Computed values

Compound & Symmetry & Functional & Cell volume per atom [Å^3/atom] \\
\hline
GeHf$_2$N$_4$ & P2$_1$/m & MACE-MPA-0 (machine-learned potential) & 15 \\